{"compound": "BaMn2Sn2", "space_group": "I4/mmm, No. 139", "method": "optB86b-vdW", "mean density of states in a window of roughly ±0.2 eV centred on E_F [states/eV per atom]": 0.396, "largest atomic spin magnetic moment [Bohr magnetons]": 3.694}
{"compound": "Sn3C", "space_group": "R-3m, No. 166", "method": "DFT (LDA)", "mean density of states in a window of roughly ±0.2 eV centred on E_F [states/eV per atom]": 0.369}